{"formula": "KNb3O8 (potassium triniobate)", "sg": "Cmcm", "case": "native oxygen interstitial", "xc": "r2SCAN with HSE06 band edges", "remark": "further charges may be stable", "zero-phonon line (ZPL) for electron capture at q = +1 [eV]": 2.56, "lattice relaxation energy for electron capture by the +1 charge state [eV]": 1.43, "avg. phonon energy (e⁻ capture at q = +1) [meV]": 76, "Huang–Rhys factor S (lower bound, electron capture, q = +1)": 18.7, "classical barrier for nonradiative electron capture in the +1 charge state [eV]": 0.22, "vertical emission energy for radiative electron capture by the +1 state [eV]": 1.13}